Simulation summary

vdW-DF-C09 run on Zn3ScS4 (Cmmm) finished: N(E) within ~0.2 eV of EF = 0.344 states/eV per atom